DFT results

[PBE] hexagonal SnMn3 [P63/mmc, no. 194], ferromagnetic (remark: doubtful: it includes the strain energy of another functional's geometry): formation energy = 0.14 eV/atom
[SevenNet-l3i5 (machine-learned potential)] tetragonal PbZr2Sr3O9 [P4/mmm, no. 123]: formation energy = -2.67 eV/atom
[r2SCAN] trigonal VPbNAs [P3m1, no. 156] (remark: doubtful: it includes the strain energy of another functional's geometry): formation energy = -0.27 eV/atom
[PBEsol] tetragonal SrBaAs [I4/mmm, no. 139] (remark: doubtful: it includes the strain energy of another functional's geometry): formation energy = -0.84 eV/atom